DFT results

monoclinic ZrO2 [P21/c], C on O's site next to Sr on Zr's site, charge +1, spin 1/2, on the O site with 3 Zr at a mean 2.09 Å, about C1 symmetry, nucleus: Zr with 7 O at 2.02 to 2.42 Å and 1 C at 2.77 Å, 2.77 Å from the atom with the most spin; PBEsol on HSE06 geometries (remark: this charge is never the stable one; the isotropic part is numerically unsure by about 3 MHz; the isotropic part lacks core polarization); isotropic ⁹¹Zr hyperfine coupling a: 3.78 MHz